Simulation summary

| Compound | Space group | System | Method | DOS within ~0.2 eV of E_F [states/eV per atom] |
|---|---|---|---|---|
| HfZr3CN3 | No. 156 | under +2.25% shear between [1-100] and [0001] | SCAN | 0.253 |